Simulation summary

Calculations on gaseous ZrCl3(SMe) (name: trichloro(methanethiolato)zirconium) with ωB97X-D3(BJ) yield a largest chlorine–zirconium–sulfur bond angle of 110 °.